Computed values

- zirconium silicon sulfide (001)/niobium ditelluride (20-1) stack: r²SCAN+rVV10 work of separation 0.32 J/m², shortest distance across 3.50 Å, contact potential -0.19 eV
- Mg(0001) on ReB2(10−10) (rhenium diboride structure): r²SCAN+rVV10 work of separation 3.15 J/m², work of adhesion (at most twice the metal's surface energy) 1.33 J/m², contact angle 0 degrees, spacing 1.97 Å